PdAuSn$_8$ (space group C222)
functional: DFT-PBEsol
wavenumber of the lowest-lying optical phonon at the Brillouin zone centre (negative if imaginary): 37.88 1/cm

MgZn$_5$O$_6$ (space group C2)
functional: DFT-PBEsol
wavenumber of the lowest-lying optical phonon at the Brillouin zone centre (negative if imaginary): 112.5 1/cm

PdPBr (space group P2$_1$2$_1$2$_1$)
functional: PET-OMAD-S (machine-learned potential)
wavenumber of the lowest-lying optical phonon at the Brillouin zone centre (negative if imaginary): 27.91 1/cm

ordered NiGe$_{0.5}$Si$_{0.5}$ (space group Pmc2$_1$)
functional: DFT-PBEsol
wavenumber of the lowest-lying optical phonon at the Brillouin zone centre (negative if imaginary): 126.8 1/cm

InAlNSb (space group P3m1)
functional: DFT-r2SCAN
wavenumber of the lowest-lying optical phonon at the Brillouin zone centre (negative if imaginary): 64.78 1/cm

InGaSb2 (space group P3m1)
functional: DFT (LDA)
wavenumber of the lowest-lying optical phonon at the Brillouin zone centre (negative if imaginary): 31.94 1/cm

Hf$_2$Ta$_3$C$_5$ (space group Immm)
functional: DFT-PBEsol
wavenumber of the lowest-lying optical phonon at the Brillouin zone centre (negative if imaginary): 102.6 1/cm

Pt$_3$Au$_2$Cu (space group C2/m)
functional: MACE-MPA-0 (machine-learned potential)
wavenumber of the lowest-lying optical phonon at the Brillouin zone centre (negative if imaginary): 57.34 1/cm

In$_2$GaTe$_2$Se (space group P3m1)
functional: DFT-PBEsol
wavenumber of the lowest-lying optical phonon at the Brillouin zone centre (negative if imaginary): 62.70 1/cm

GaNbS$_2$Se$_2$ (space group Pm)
functional: optB88-vdW
wavenumber of the lowest-lying optical phonon at the Brillouin zone centre (negative if imaginary): -68.17 1/cm

NaLiTi$_2$O$_4$ (space group C2/m)
functional: MACE-MPA-0 (machine-learned potential)
wavenumber of the lowest-lying optical phonon at the Brillouin zone centre (negative if imaginary): 97.01 1/cm

K2PbPCl (space group Cmmm)
functional: DFT (LDA)
wavenumber of the lowest-lying optical phonon at the Brillouin zone centre (negative if imaginary): -140.4 1/cm